Simulation summary

formula, space group, functional, remark, electron band mass [m0]
monoclinic Sn3MgPb2S6, C2/m, HSE06 hybrid DFT, doubtful, 0.18